Calculated properties

Ag2Al2STe3 in C2
functional: DD-r²SCANH with spin-orbit coupling
calculated band gap: 2.38 eV

Mg20Ti7O26 in R3m
functional: r²SCAN
density: 4.05 g/cm³
energy above competing phases: 60 meV/atom
cohesive energy: 5.48 eV/atom

I6SrTe in R-3
functional: r²SCAN
energy of formation: -0.76 eV per atom

Cs2Mg2PtTiSb2O12 in P2
functional: HSE06
calculated least direct gap: 3.65 eV

Hf3AgTe (hafnium silver telluride) in Cmcm, (0 1 0) facet
functional: r²SCAN+rVV10
work function: 3.68 eV

mullite-type Bi2Fe4O9
functional: r²SCAN+U
capacity on filling it with Li: 67 mAh/g

Y4Zr4N7 (yttrium zirconium nitride) in P2/m
functional: r²SCAN
energy of formation: -1.82 eV per atom

CsPd2Rh2O8 (cesium palladium rhodium oxide) in P2_1/m
functional: r²SCAN
energy of formation: -0.88 eV per atom

yttrium scandate (YScO3) in P6_3cm
functional: HSE06
calculated band gap: 4.89 eV
measured: YScO3 (phase not stated): band gap = 5.8 eV (film, co-sputtered on Ge)

Mo-Sn compound Mo26Sn in Im-3m
functional: r²SCAN
density: 10.18 g/cm³
energy above competing phases: 20 meV/atom
cohesive energy: 5.52 eV/atom
states at Fermi level: 0.51 per eV per atom

BaPr2NiO5 (barium praseodymium nickel oxide) in P4/mbm
functional: r²SCAN
remark: 4f levels left out
calculated band gap: 2.18 eV

Cd3O2S in Cc
functional: r²SCAN
density: 5.91 g/cm³
energy above competing phases: 88 meV/atom
cohesive energy: 2.99 eV/atom